Simulation summary

crystal	space group	system	theory	result
NbCo2NiSi5	P3m1	-	PBEsol+DMFT	largest long-lived d-shell local moment in the paramagnetic state 0.038 Bohr magnetons; largest equal-time local magnetic moment of any d shell 1.722 Bohr magnetons; quasiparticle mass enhancement 1.092
Cu2GaTiS4	I-4	-	PBEsol+DMFT	largest long-lived d-shell local moment in the paramagnetic state 0.935 Bohr magnetons; largest equal-time local magnetic moment of any d shell 1.578 Bohr magnetons; quasiparticle mass enhancement 2.647
hexagonal SrNiO3 (strontium nickelate)	P63mc	(11-20)-plane biaxial strain: -0.75%	PBEsol+DMFT	largest long-lived d-shell local moment in the paramagnetic state 0.014 Bohr magnetons; largest equal-time local magnetic moment of any d shell 1.176 Bohr magnetons
tetragonal Co2B (dicobalt boride)	I4/mcm	(001)-plane biaxial strain: +2.4%	PBEsol+DMFT	largest long-lived d-shell local moment in the paramagnetic state 0.449 Bohr magnetons; largest equal-time local magnetic moment of any d shell 1.494 Bohr magnetons; quasiparticle mass enhancement 1.770
V2InO6	C2/m	+1.5% biaxial strain in the (001) plane	PBEsol+DMFT	largest long-lived d-shell local moment in the paramagnetic state 0.453 Bohr magnetons; largest equal-time local magnetic moment of any d shell 1.494 Bohr magnetons; quasiparticle mass enhancement 1.723
trigonal C4TaTi2V3	P-3m1	at 4 gigapascals	PBEsol+DMFT	largest long-lived d-shell local moment in the paramagnetic state 0.556 Bohr magnetons; largest equal-time local magnetic moment of any d shell 1.853 Bohr magnetons; quasiparticle mass enhancement 1.498
tetragonal Au2IrPd4Pt	I4/mmm	-	PBEsol+DMFT	largest long-lived d-shell local moment in the paramagnetic state 0.052 Bohr magnetons; largest equal-time local magnetic moment of any d shell 0.737 Bohr magnetons; quasiparticle mass enhancement 1.045
tetragonal TiW	I41/amd	-	PBEsol+DMFT	largest long-lived d-shell local moment in the paramagnetic state 0.247 Bohr magnetons; largest equal-time local magnetic moment of any d shell 1.632 Bohr magnetons; quasiparticle mass enhancement 1.163
tetragonal CuLu2O4	I4/mmm	same cell size and shape as La2CuO4	PBEsol+DMFT	largest long-lived d-shell local moment in the paramagnetic state 0.233 Bohr magnetons; largest equal-time local magnetic moment of any d shell 0.787 Bohr magnetons; quasiparticle mass enhancement 1.952
hexagonal MnPd6Ta	P-6m2	-	PBEsol+DMFT	largest long-lived d-shell local moment in the paramagnetic state 4.090 Bohr magnetons; largest equal-time local magnetic moment of any d shell 4.165 Bohr magnetons
monoclinic Fe3Sn4	C2/m	at 1.5 gigapascals	PBEsol+DMFT	largest long-lived d-shell local moment in the paramagnetic state 1.263 Bohr magnetons; largest equal-time local magnetic moment of any d shell 2.063 Bohr magnetons; quasiparticle mass enhancement 2.836
trigonal C3Hf5TaV	P3m1	-	PBEsol+DMFT	largest long-lived d-shell local moment in the paramagnetic state 1.637 Bohr magnetons; largest equal-time local magnetic moment of any d shell 2.438 Bohr magnetons; quasiparticle mass enhancement 1.886
tetragonal HfNTi	P4/nmm	same cell size and shape as HfCrN	PBEsol+DMFT	largest long-lived d-shell local moment in the paramagnetic state 0.240 Bohr magnetons; largest equal-time local magnetic moment of any d shell 1.610 Bohr magnetons; quasiparticle mass enhancement 1.196
tetragonal CrN2W2Zr	P4mm	-	PBEsol+DMFT	largest long-lived d-shell local moment in the paramagnetic state 0.048 Bohr magnetons; largest equal-time local magnetic moment of any d shell 1.818 Bohr magnetons; quasiparticle mass enhancement 1.037
orthorhombic MnSn6	Cmcm	at 4 gigapascals	PBEsol+DMFT	largest long-lived d-shell local moment in the paramagnetic state 3.278 Bohr magnetons; largest equal-time local magnetic moment of any d shell 3.480 Bohr magnetons
trigonal CoPt	P-3m1	(0001)-plane biaxial strain: +0.5%	PBEsol+DMFT	largest long-lived d-shell local moment in the paramagnetic state 1.230 Bohr magnetons; largest equal-time local magnetic moment of any d shell 1.776 Bohr magnetons; quasiparticle mass enhancement 2.647